NaAg3Zn2Si2Se8 (P-4, no. 81), donors: 10, acceptors: 10, bias: 0.3 / HSE06 with spin-orbit coupling, on the junction's k-mesh / calculated band gap of the junction's crystal, with spin-orbit coupling: 2.24 eV
chalcopyrite In0.5Al0.5As, donors: 5, acceptors: 5, bias: 0.3 / HSE06 with spin-orbit coupling, on the junction's k-mesh / calculated band gap of the junction's crystal, with spin-orbit coupling: 1.47 eV
BeIn2SnAs2P2 (Fmm2) / HSE06 with spin-orbit coupling, on the junction's k-mesh / calculated band gap of the junction's crystal, with spin-orbit coupling: 1.14 eV
Be2InGa3Sn2As8 (P2, no. 3) / HSE06 with spin-orbit coupling, on the junction's k-mesh / calculated band gap of the junction's crystal, with spin-orbit coupling: 1.00 eV